First-principles data

Formula; Space group; Theory; Remark; Energy of mixing from Ga3AlAsSb3 and In3AlAsSb3 in the Cm structure [meV/atom]
InGa₂AlAsSb₃; Cm; PBE0; doubtful: it includes the strain energy of another functional's geometry; -11.46